Calculated properties

* C4H14O6P2Sn in P21/c, monoclinic, p-type carriers: r²SCAN+SOC (remark: The holes are so heavy that they may hop rather than move in bands, which the calculation assumes) Seebeck coefficient at 600 K and a carrier concentration of 1e+18 cm⁻³ 758 uV/K, Seebeck coefficient at 600 K and a carrier concentration of 1e+19 cm⁻³ 560 uV/K, Seebeck coefficient at 600 K and a carrier concentration of 1e+20 cm⁻³ 361 uV/K, Seebeck coefficient at 600 K and a carrier concentration of 1e+21 cm⁻³ 158 uV/K
* InS (indium monosulfide) in P-6m2, hexagonal: r²SCAN+rVV10 and r²SCAN maximum longitudinal piezoelectric modulus e 0.01 C/m², maximum longitudinal piezoelectric strain coefficient 0.2 pC/N, max. shear d coefficient 0.5 pC/N, abs(dh) 0.0 pC/N, maximum g33 over all directions 2.7 mV m/N, highest electromechanical coupling constant K² (thickness mode) 0.0 %
* 2H-AgCoO2 in P63/mmc, at 300 K: r²SCAN+U intragranular κ_lat along the a axis (grain size 100 nm) 53 W m⁻¹ K⁻¹, intragrain lattice thermal conductivity along b for a grain size of 100 nm 53 W m⁻¹ K⁻¹, c-axis lattice thermal conductivity of a single 100 nm grain 20 W m⁻¹ K⁻¹
* SrZrO3 (strontium zirconium oxide) in Imma, orthorhombic, mobile electrons: HSE06+SOC Seebeck coefficient at 600 K and a carrier concentration of 1e+18 cm⁻³ -566 uV/K, Seebeck coefficient at 600 K and a carrier concentration of 1e+19 cm⁻³ -369 uV/K, Seebeck coefficient at 600 K and a carrier concentration of 1e+20 cm⁻³ -187 uV/K, Seebeck coefficient at 600 K and a carrier concentration of 1e+21 cm⁻³ -92 uV/K
* Mg2SnSiAs4 in I-4, tetragonal, p-type carriers: HSE06+SOC Seebeck coefficient at 900 K and a carrier concentration of 1e+18 cm⁻³ 696 uV/K, Seebeck coefficient at 900 K and a carrier concentration of 1e+19 cm⁻³ 498 uV/K, Seebeck coefficient at 900 K and a carrier concentration of 1e+20 cm⁻³ 305 uV/K, Seebeck coefficient at 900 K and a carrier concentration of 1e+21 cm⁻³ 139 uV/K
* Ag2ZnGeTe4 in I-4, tetragonal, p-type carriers: HSE06+SOC Seebeck coefficient at room temperature and a carrier concentration of 1e+18 cm⁻³ 364 uV/K, Seebeck coefficient at room temperature and a carrier concentration of 1e+19 cm⁻³ 196 uV/K, Seebeck coefficient at room temperature and a carrier concentration of 1e+20 cm⁻³ 88 uV/K, Seebeck coefficient at room temperature and a carrier concentration of 1e+21 cm⁻³ 28 uV/K
* ZnInCrS4 in Imma, at 600 K: r2SCAN intragranular κ_lat along the a axis (grain size 100 nm) 2.6 W m⁻¹ K⁻¹, intragrain lattice thermal conductivity along b for a grain size of 100 nm 2.1 W m⁻¹ K⁻¹, c-axis lattice thermal conductivity of a single 100 nm grain 2.0 W m⁻¹ K⁻¹
* HgZnS2 in Cm, monoclinic, at 300 K: r2SCAN frequency at which the normalised accumulated lattice thermal conductivity reaches 50% 38 1/cm, frequency at which the normalised accumulated lattice thermal conductivity reaches 90% 120 1/cm
* D019 Ti3In in P63/mmc, hexagonal, Ti 2p, reference: titanium, in space group 194: r2SCAN Fermi-referenced EB 453.57 eV, core-level shift -0.23 eV, initial-state contribution to the core-level shift -0.14 eV, final-state screening contribution to the chemical shift -0.08 eV
* Ag2HgSnSe2S2 in Fmm2, orthorhombic, mobile electrons: r²SCAN+SOC (remark: The undoped crystal's own electrons and holes change the coefficient by 10 μV/K or more up to 10¹⁸ per cm³ at 300 K, up to 10¹⁹ at 600 K and up to 10¹⁹ at 900 K, and the second set's often at heavier doping and lower temperature too. Those values hang on the gap, and on giving electrons and holes the same relaxation time. r2SCAN usually makes a gap too narrow. HSE06 gives these bands a gap of 0.59 eV) Seebeck coefficient at 900 K and a carrier concentration of 1e+18 cm⁻³ -55 uV/K, Seebeck coefficient at 900 K and a carrier concentration of 1e+19 cm⁻³ -80 uV/K
* Er2O2(CN2) in P-3m1, trigonal, at 300 K: r2SCAN heat-carrier mean free path (median) 28 nm, median speed of heat-carrying phonons 2.6 km s⁻¹, κ-weighted median phonon relaxation time 10 ps
* LiZnPS4 (lithium zinc thiophosphate) in I-4, tetragonal: r2SCAN (remark: without LO-TO splitting) maximum zone-center phonon frequency (no LO-TO splitting) 548 1/cm